First-principles data

Task: estimate the DFT-r2SCAN result for NbNi<sub>4</sub>V (C2/m, no. 12).
Answer: abs(C<sub>Q</sub>) for V 1.57 MHz and highest V NQR frequency 0.326 MHz

Q: What does DFT-r2SCAN give for Sc2ZrInB (P4/mmm)?
A: The abs(C<sub>Q</sub>) for Zr is 110 MHz, the highest Zr NQR frequency is 33.1 MHz, the V<sub>zz</sub>(In) is -0.16 ×10²¹ V/m², the In quadrupolar asymmetry parameter η<sub>Q</sub> is 0.00, the abs(C<sub>Q</sub>) for In is 3.01 MHz and the highest In NQR frequency is 0.502 MHz.

Task: estimate the DFT-r2SCAN result for CoLa<sub>3</sub>S<sub>7</sub>Si (P6<sub>3</sub>, no. 173).
Answer: abs(C<sub>Q</sub>) for Co 10.7 MHz, highest Co NQR frequency 2.29 MHz, V<sub>zz</sub>(Si) -0.96 ×10²¹ V/m² and Si quadrupolar asymmetry parameter η<sub>Q</sub> 0.00

Task: estimate the DFT-r2SCAN result for NbSiTa (Fmmm, no. 69).
Answer: abs(C<sub>Q</sub>) for Nb 24.7 MHz, highest Nb NQR frequency 4.05 MHz, V<sub>zz</sub>(Si) 4.17 ×10²¹ V/m² and Si quadrupolar asymmetry parameter η<sub>Q</sub> 0.00

Q: What does DFT-r2SCAN give for B<sub>3</sub>Ba<sub>3</sub>O<sub>9</sub>Pb (R-3, no. 148)?
A: The abs(C<sub>Q</sub>) for B is 2.54 MHz and the highest B NQR frequency is 1.30 MHz.

Task: estimate the DFT-r2SCAN result for Pd<sub>2</sub>ScZr (P4/mmm, no. 123).
Answer: abs(C<sub>Q</sub>) for Zr 3.57 MHz, highest Zr NQR frequency 1.07 MHz, V<sub>zz</sub>(Pd) 1.45 ×10²¹ V/m², Pd quadrupolar asymmetry parameter η<sub>Q</sub> 0.21, abs(C<sub>Q</sub>) for Pd 23.2 MHz and highest Pd NQR frequency 6.88 MHz

Task: estimate the DFT-r2SCAN result for MgNi<sub>3</sub>Sn<sub>3</sub> (R-3, no. 148).
Answer: abs(C<sub>Q</sub>) for Ni 9.58 MHz, highest Ni NQR frequency 5.13 MHz, V<sub>zz</sub>(Sn) -13.6 ×10²¹ V/m² and Sn quadrupolar asymmetry parameter η<sub>Q</sub> 0.68

Task: estimate the r2SCAN+rVV10 result for ordered La<sub>2</sub>BiSb<sub>0.5</sub>As<sub>0.5</sub> (P2/m, no. 10).
Answer: abs(C<sub>Q</sub>) for As 4.69 MHz and highest As NQR frequency 2.45 MHz

Q: What does r2SCAN+U give for CaMoO<sub>6</sub>Sb (C2/c, no. 15)?
A: The abs(C<sub>Q</sub>) for Mo is 4.08 MHz, the highest Mo NQR frequency is 1.19 MHz, the V<sub>zz</sub>(Sb) is -12.9 ×10²¹ V/m², the Sb quadrupolar asymmetry parameter η<sub>Q</sub> is 0.45, the abs(C<sub>Q</sub>) for Sb is 170 MHz and the highest Sb NQR frequency is 49.1 MHz.

Task: estimate the DFT-r2SCAN result for Sc4RuPd2In (R-3m).
Answer: abs(C<sub>Q</sub>) for Pd 20.9 MHz, highest Pd NQR frequency 6.27 MHz, V<sub>zz</sub>(In) -0.98 ×10²¹ V/m², In quadrupolar asymmetry parameter η<sub>Q</sub> 0.00, abs(C<sub>Q</sub>) for In 18.3 MHz and highest In NQR frequency 3.05 MHz

Q: What does r2SCAN+U give for Cl<sub>8</sub>NpRbZn<sub>2</sub> (R-3, no. 148)?
A: The abs(C<sub>Q</sub>) for Zn is 14.5 MHz and the highest Zn NQR frequency is 4.35 MHz.

Task: estimate the DFT-r2SCAN result for CaF<sub>6</sub>HgNa (P4<sub>2</sub>nm, no. 102).
Answer: abs(C<sub>Q</sub>) for Ca 3.09 MHz and highest Ca NQR frequency 0.624 MHz

Task: estimate the DFT-r2SCAN result for Ga<sub>4</sub>PdSr<sub>2</sub>Zn<sub>3</sub> (P-4m2, no. 115).
Answer: abs(C<sub>Q</sub>) for Pd 57.3 MHz and highest Pd NQR frequency 17.2 MHz

Q: What does DFT-r2SCAN give for Ba2CuGe2Si (Fmmm)?
A: The abs(C<sub>Q</sub>) for Ge is 31.0 MHz, the highest Ge NQR frequency is 5.13 MHz, the V<sub>zz</sub>(Si) is 2.49 ×10²¹ V/m² and the Si quadrupolar asymmetry parameter η<sub>Q</sub> is 0.01.

Q: What does DFT-r2SCAN give for Ta2Nb5Pd2 (P-1)?
A: The abs(C<sub>Q</sub>) for Pd is 41.7 MHz and the highest Pd NQR frequency is 11.6 MHz.

Task: estimate the DFT-r2SCAN result for Hf2AuGa2 (P4/mbm).
Answer: abs(C<sub>Q</sub>) for Ga 25.3 MHz and highest Ga NQR frequency 12.7 MHz

Q: What does DFT-r2SCAN give for AlCuSrZn<sub>2</sub> (Imm2, no. 44)?
A: The abs(C<sub>Q</sub>) for Cu is 3.85 MHz, the highest Cu NQR frequency is 1.97 MHz, the V<sub>zz</sub>(Al) is -0.98 ×10²¹ V/m², the Al quadrupolar asymmetry parameter η<sub>Q</sub> is 0.87, the abs(C<sub>Q</sub>) for Al is 3.49 MHz and the highest Al NQR frequency is 0.941 MHz.

Task: estimate the DFT-r2SCAN result for Al<sub>5</sub>Mn<sub>2</sub>Ti (I4/mmm, no. 139).
Answer: abs(C<sub>Q</sub>) for Mn 30.2 MHz and highest Mn NQR frequency 9.06 MHz

Q: What does DFT-r2SCAN give for CaOSiSr<sub>2</sub> (P4/mmm, no. 123)?
A: The abs(C<sub>Q</sub>) for O is 0.940 MHz and the highest O NQR frequency is 0.282 MHz.

Q: What does DFT-r2SCAN give for LaN<sub>2</sub>OTa (Fmmm, no. 69)?
A: The abs(C<sub>Q</sub>) for Ta is 2263 MHz, the highest Ta NQR frequency is 485 MHz, the V<sub>zz</sub>(O) is 1.69 ×10²¹ V/m², the O quadrupolar asymmetry parameter η<sub>Q</sub> is 0.79, the abs(C<sub>Q</sub>) for O is 1.04 MHz and the highest O NQR frequency is 0.286 MHz.

Q: What does DFT-r2SCAN give for LaScNi2Al4 (Amm2)?
A: The abs(C<sub>Q</sub>) for Sc is 21.5 MHz and the highest Sc NQR frequency is 4.47 MHz.

Q: What does DFT-r2SCAN give for Ni<sub>9</sub>Sb<sub>2</sub>Ti (P4/mmm, no. 123)?
A: The abs(C<sub>Q</sub>) for Sb is 33.3 MHz and the highest Sb NQR frequency is 10.0 MHz.

Task: estimate the r2SCAN+rVV10 result for GeI<sub>2</sub> (R-3m, no. 166).
Answer: abs(C<sub>Q</sub>) for I 23.7 MHz and highest I NQR frequency 7.11 MHz

Q: What does r2SCAN+rVV10 give for Ba<sub>7</sub>Bi<sub>2</sub>InO<sub>2</sub> (I4/mmm, no. 139)?
A: The abs(C<sub>Q</sub>) for Bi is 122 MHz, the highest Bi NQR frequency is 20.2 MHz, the V<sub>zz</sub>(O) is 3.37 ×10²¹ V/m², the O quadrupolar asymmetry parameter η<sub>Q</sub> is 0.01, the abs(C<sub>Q</sub>) for O is 2.09 MHz and the highest O NQR frequency is 0.626 MHz.

Q: What does r2SCAN+rVV10 give for C4H12N2O10Se2V2 (P21/c)?
A: The abs(C<sub>Q</sub>) for V is 8.51 MHz, the highest V NQR frequency is 1.77 MHz, the V<sub>zz</sub>(Se) is -36.7 ×10²¹ V/m² and the Se quadrupolar asymmetry parameter η<sub>Q</sub> is 0.26.

Task: estimate the r2SCAN+rVV10 result for FrTlI2 (R-3m).
Answer: abs(C<sub>Q</sub>) for I 5.62 MHz and highest I NQR frequency 1.69 MHz

Q: What does r2SCAN+rVV10 give for In<sub>2</sub>(N<sub>2</sub>H<sub>6</sub>)F<sub>8</sub>·2H<sub>2</sub>O (P-1, no. 2)?
A: The abs(C<sub>Q</sub>) for In is 61.8 MHz, the highest In NQR frequency is 9.93 MHz, the V<sub>zz</sub>(O) is -11.8 ×10²¹ V/m², the O quadrupolar asymmetry parameter η<sub>Q</sub> is 0.63, the abs(C<sub>Q</sub>) for O is 7.31 MHz and the highest O NQR frequency is 2.06 MHz.

Task: estimate the DFT-r2SCAN result for In<sub>3</sub>Pd<sub>4</sub>Ti (P4/mmm, no. 123).
Answer: abs(C<sub>Q</sub>) for Pd 29.4 MHz and highest Pd NQR frequency 8.75 MHz

Task: estimate the DFT-r2SCAN result for GeNRhSr (P4/nmm, no. 129).
Answer: abs(C<sub>Q</sub>) for N 1.28 MHz and highest N NQR frequency 0.960 MHz

Task: estimate the r2SCAN+U result for VPO<sub>4</sub>·H<sub>2</sub>O (C2/c, no. 15).
Answer: abs(C<sub>Q</sub>) for H 0.175 MHz, highest H NQR frequency 0.134 MHz, V<sub>zz</sub>(P) -1.02 ×10²¹ V/m² and P quadrupolar asymmetry parameter η<sub>Q</sub> 0.84

Q: What does DFT-r2SCAN give for Al<sub>2</sub>CuSSe<sub>3</sub> (P1, no. 1)?
A: The abs(C<sub>Q</sub>) for S is 11.0 MHz and the highest S NQR frequency is 5.66 MHz.

Q: What does DFT-r2SCAN give for CaHfO<sub>7</sub>Si<sub>2</sub> (C2, no. 5)?
A: The abs(C<sub>Q</sub>) for Hf is 1145 MHz, the highest Hf NQR frequency is 220 MHz, the V<sub>zz</sub>(Si) is 1.97 ×10²¹ V/m² and the Si quadrupolar asymmetry parameter η<sub>Q</sub> is 0.78.